BN in F-43m, Mg on B's site, charge 0, spin 1/2, about C3v symmetry / r2SCAN on HSE06 geometries / spin population summed over all B atoms: -0.02 electrons / spin population summed over all Mg atoms: 0.02 electrons / spin population summed over all N atoms: 1.00 electrons
4H-SiC, complex of B at the Si position and Ge at the Si position, 4H polytype, q = 0, S = 1/2, Si(h)–Si(h) sites, near-C1 symmetry / r2SCAN on HSE06 geometries / spin population summed over all B atoms: 0.01 electrons / spin population summed over all C atoms: 0.94 electrons / spin population summed over all Ge atoms: 0.00 electrons / spin population summed over all Si atoms: 0.05 electrons
wurtzite GaN, complex of B at the Ga position and F at an interstitial site, spin-1/2 center with charge 0, near-Cs symmetry / DD-PBE0 on HSE06 geometries / spin population summed over all B atoms: 0.01 electrons / spin population summed over all F atoms: 0.06 electrons / spin population summed over all Ga atoms: 0.01 electrons / spin population summed over all N atoms: 0.91 electrons